Simulation summary

- TiMoAs2 [#164]: r2SCAN meta-GGA bandwidth of hyperbolic dispersion 0.00 eV, mean imaginary dielectric constant ε₂ due to interband transitions at wavelengths of 800 to 2500 nm 39